{"formula": "Y2ScCu4Si4", "sg": "Immm, no. 71", "xc": "r²SCAN", "elastic stiffness constant C44 [GPa]": 82.0, "elastic stiffness constant C55 [GPa]": 84.1, "elastic stiffness constant C66 [GPa]": 97.8}
{"formula": "MgTa5C6", "sg": "C2/m", "xc": "r²SCAN", "elastic stiffness constant C46 [GPa]": 28.5}
{"formula": "Ba2InGaN", "sg": "P21/m", "xc": "r2SCAN+rVV10", "elastic stiffness constant C44 [GPa]": 25.2, "elastic stiffness constant C55 [GPa]": 14.7, "elastic stiffness constant C66 [GPa]": 16.4, "elastic stiffness constant C15 [GPa]": 6.9, "elastic stiffness constant C25 [GPa]": -1.9, "elastic stiffness constant C35 [GPa]": 4.2}
{"formula": "AuTiF6", "sg": "P-1, no. 2", "xc": "r2SCAN+U+rVV10", "elastic stiffness constant C45 [GPa]": 1.6, "elastic stiffness constant C46 [GPa]": 9.7, "elastic stiffness constant C56 [GPa]": 13.7}
{"formula": "Y3In3TiSe8", "sg": "R-3m, no. 166", "xc": "r2SCAN+rVV10", "elastic stiffness constant C11 [GPa]": 80.6, "elastic stiffness constant C12 [GPa]": 19.2, "elastic stiffness constant C13 [GPa]": 17.9, "elastic stiffness constant C33 [GPa]": 57.9, "elastic stiffness constant C44 [GPa]": 25.6, "elastic stiffness constant C14 [GPa]": -9.0}
{"formula": "clinopyroxene LiGe2VO6", "xc": "r2SCAN+U", "elastic stiffness constant C11 [GPa]": 196, "elastic stiffness constant C12 [GPa]": 79.4, "elastic stiffness constant C13 [GPa]": 49.6, "elastic stiffness constant C22 [GPa]": 181, "elastic stiffness constant C23 [GPa]": 59.6, "elastic stiffness constant C33 [GPa]": 191}
{"formula": "Ti6O11(OH)2", "sg": "C2/m, no. 12", "xc": "r²SCAN", "elastic stiffness constant C44 [GPa]": 61.0, "elastic stiffness constant C55 [GPa]": 32.4, "elastic stiffness constant C66 [GPa]": 14.5, "elastic stiffness constant C15 [GPa]": 21.3, "elastic stiffness constant C25 [GPa]": 10.8, "elastic stiffness constant C35 [GPa]": 22.8}
{"formula": "Mn2Zn6Ga", "sg": "Fmmm", "xc": "r²SCAN", "elastic stiffness constant C44 [GPa]": 54.4, "elastic stiffness constant C55 [GPa]": 64.1, "elastic stiffness constant C66 [GPa]": 53.1}
{"formula": "Y2Al2Sn", "sg": "Cmmm, no. 65", "xc": "r²SCAN", "elastic stiffness constant C44 [GPa]": 38.8, "elastic stiffness constant C55 [GPa]": 70.4, "elastic stiffness constant C66 [GPa]": 60.8}
{"formula": "BaAgRhF6", "sg": "P312", "xc": "r²SCAN", "elastic stiffness constant C11 [GPa]": 75.9, "elastic stiffness constant C12 [GPa]": 62.0, "elastic stiffness constant C13 [GPa]": 45.3, "elastic stiffness constant C33 [GPa]": 51.0, "elastic stiffness constant C44 [GPa]": 23.4, "elastic stiffness constant C15 [GPa]": 5.0}
{"formula": "RbBi3S5", "sg": "Pnma, no. 62", "xc": "r2SCAN+rVV10", "elastic stiffness constant C11 [GPa]": 50.9, "elastic stiffness constant C12 [GPa]": 23.6, "elastic stiffness constant C13 [GPa]": 27.3, "elastic stiffness constant C22 [GPa]": 78.7, "elastic stiffness constant C23 [GPa]": 23.8, "elastic stiffness constant C33 [GPa]": 48.8}
{"formula": "CaSiO3", "sg": "C2/m", "xc": "r²SCAN", "elastic stiffness constant C46 [GPa]": 4.4}